Simulation summary

amorphous In-Ga mixed oxide with a molar In-to-Ga ratio of 1:5, O atom (bonded to 4 Ga at 1.86 to 2.17 Å), sample 1, generated by quenching, no defect introduced / LAK on r2SCAN geometries (remark: such values missed their lab check; a learned potential made the glass) / ¹⁷O quadrupole coupling constant (C_Q) -2.81 MHz
Cu (111), bare, reaction Ru(EtCp)2 → C14H17Ru* + H* (by C-H scission; Ru(EtCp)2 = bis(ethylcyclopentadienyl)ruthenium) at a full inhibitor layer of ethanol (bound by EtOH → C2H5O* + ½ H2; 4.7 per nm²), less one molecule per cell,, 1.48 nm² supercell / optB88-vdW//r2SCAN+rVV10 (remark: not checked against measurements; the inhibitors move aside, over an unknown barrier) / ΔE, separated reactants → adsorbed products -0.23 eV
α-Al2O3 [R-3c], Ta on Al's site, charge +2, no free-carrier scattering, 1e20 defects/cm³, averaged over directions / HSE06 (partly with r2SCAN force constants) + T-matrix and Boltzmann transport (remark: the same calculation in r2SCAN missed its lab check on dopants that give free carriers; the defect's scattering is probably a little low; may not be converged in the phonon mesh) / lattice contribution to the thermal conductivity at 200 K 36.3 W m⁻¹ K⁻¹ / lattice contribution to the thermal conductivity at 400 K 18.7 W m⁻¹ K⁻¹ / lattice contribution to the thermal conductivity at 600 K 13.2 W m⁻¹ K⁻¹
amorphous In-Ga-Zn oxide (In:Ga:Zn = 3:2:1), nearest metal to an H on metal at interstitial H (charge -1) / LAK ΔSCF on r2SCAN geometries (remark: not checked against measurements; a learned potential made the glass; some sites aren't minima in HSE06; most sites probably have a lower form) / 1σ scatter in ΔEB(In 3d) over 4 sites where the atom is In 0.25 eV
beta-Si₃N₄ [P6₃/m], silicon-site manganese, charge -2, spin 5/2, about Cs symmetry, nucleus: Mn with 4 N at 1.97 to 1.99 Å, part of the defect and with the most spin / DD-PBE0 on HSE06 geometries / spin density integrated over the atom's Voronoi cell 4.469 electrons
amorphous In-Ga-Zn-O (In:Ga:Zn = 3:1:2), H atom (of a hydroxyl; nearest O at 1.007 and 1.53 Å; its O has Zn at 2.01 Å (which has 5 O), Zn at 2.04 Å (4 O), Zn at 2.08 Å (5 O)) at interstitial H (charge +1; as a hydroxyl; nearest metals Zn at 2.3 Å, Zn at 2.3 Å, Zn at 2.5 Å, In at 2.6 Å and In at 2.7 Å) / HSE06 on r2SCAN geometries (remark: such values missed their lab check, which had only other elements; a learned potential made the glass) / ²H QCC (C_Q) 0.171 MHz / asymmetry parameter η of the electric field gradient tensor 0.06
amorphous In-Ga oxide (In:Ga = 3:1), In atom (neighbours O at 2.15, 2.22, 2.25, 2.26, 2.28 and 2.31 Å; nearest metal In at 3.31 Å; 4.7 Å from the defect) at an O vacancy (charge +1; the missing O was bonded to 3 In and 1 Ga; nearest metals Ga at 1.9 Å, In at 2.1 Å, In at 2.4 Å, In at 2.5 Å and In at 3.7 Å) / r²SCAN (remark: not checked against measurements; a learned potential made the glass; this method's Ga and In couplings were 30 to 70% too small in two measured radicals; the isotropic part lacks core polarization; this form is never the stable one in HSE06) / A_iso(¹¹⁵In) 110 MHz / smallest-magnitude eigenvalue of the In-115 hyperfine matrix 105 MHz / ¹¹⁵In HFCC (intermediate-magnitude principal component) 106 MHz / largest-magnitude principal value of the ¹¹⁵In hyperfine tensor 118 MHz
aqueous [VF3(OH)(H2O)2], distorted octahedral, doublet / B3LYP-D4/C-PCM with no outer waters / shortest bonded V–F distance 1.787 Å / longest V–F bond length 1.806 Å / vanadium–hydroxide bond length 1.800 Å / shortest vanadium–water bond length 2.154 Å / longest V–O(aqua) distance 2.220 Å
HCl-mediated Si–O bond scission in the SiO₂ model cluster Si(OSiH₃)₂F-OSiH₃ in water, microsolvated by 3 additional waters, 1 M etchant with its components preassociated, direct no-adduct channel other than the lowest identified / r2SCAN-D4/SMD//B3LYP-D4 (remark: this method missed its lab check) / largest free energy barrier at 25 °C measured from the reactants or any preceding minimum 100.7 kJ/mol
rs-ZnO with 50 cation% Cd, cell and ions relaxed to zero stress, single Zn₂₄Cd₂₄O₄₈ SQS cell / r2SCAN+rVV10 (remark: an electronic state is unsure) / Bader charge of Zn (average) 1.31 e / Bader charge of Cd (average) 1.25 e / Bader charge of O (average) -1.28 e
2H-WSe₂, tungsten-site aluminum, chemical potentials referenced to the elemental phases / HSE (remark: a hybrid suits this metal reservoir poorly; not checked against measurements) / defect formation energy E^f for a mid-gap Fermi level 2.32 eV / thermodynamically stable charge state at EF = E_VBM + Eg/2 -1 e / formation energy at the VBM for charge state 0 2.54 eV / formation energy at the VBM for charge state -1 3.08 eV / formation energy at the VBM for charge state -2 4.13 eV
isolated Mo adatom on Ru(0001) covered with 0.25 ML of Cl / r2SCAN+rVV10 (remark: the slab's magnetism may be an artefact; the added element's arrangement is assumed) / nearest-neighbor Ru distance at the lowest-energy site 2.28 Å / height h at the preferred adsorption site, above the top atom of the clean surface -0.11 Å / Bader charge in the ground-state adsorption site 1.04 e / absolute Hirshfeld spin moment of the adatom at its most stable site 0.00 μ_B
reduced-density amorphous InGaZnO₄ (ρ = 5.24 g cm⁻³), O atom (bonded to 3 In and 1 Ga at 1.84 to 2.54 Å), sample 8, generated by quenching, no defect introduced / LAK on r2SCAN geometries (remark: such values missed their lab check; a learned potential made the glass) / ¹⁷O quadrupole coupling constant (C_Q) -2.43 MHz
gaseous Zr(OEt)2⁻, doublet, anion of: diethoxozirconium / ωB97X-D3(BJ) / ZPE 3.782 eV
third intermediate in the aqueous cleavage of the Si-O bond of SiF3-OB(OH)3⁻ (a cluster model of borosilicate glass) by F⁻, 3 further explicit waters, etchant at 1 mol/L, associative path; at this point: adduct / B3LYP-D4/C-PCM (remark: continuum solvation is poor at so high a charge) / Si-O bond distance (bond to the leaving group) 1.888 Å
Al vacancy on Al/Sc-terminated C15 Al2Sc(110), most stable termination, unreconstructed / r²SCAN (remark: this method missed its lab check on pure metals' adatoms; its lowest form is Al vacancy plus Al on Sc's site plus Sc on Al's site; uses lower magnetic states in which it wasn't relaxed; this ideal face wouldn't be stable in equilibrium) / migration barrier along [1̄10] 0.85 eV / E_f + Em, diffusion ∥ [1̄10], stoichiometric, 300 °C 1.76 eV / saddle-point energy Esp for jumps parallel to [1̄10], measured from the unreconstructed defect 0.84 eV / diffusion barrier Em perpendicular to [1̄10] 2.24 eV / E_f + Em, diffusion ⊥ [1̄10], stoichiometric, 300 °C 3.14 eV / transition state energy ETS across [1̄10] with the unreconstructed defect as the energy zero 2.22 eV